Computed values

HSE06 run on vacant O site near the junction of Si4O5N2 with the (001) surface of Si, 0.3 Å into the amorphous Si4O5N2 from interface 1, total charge 0, reaction: Si-Si + H2S → Si-SH + H-Si (remark: one path at one site in one model; not checked against measurements) finished: EIS relative to neutral site + H2S(g) = 0.16 eV, relative energy of the transition state (zero: separated neutral site and H2S gas molecule) = 2.41 eV, ΔEFS vs. neutral site + H2S(g) = 0.09 eV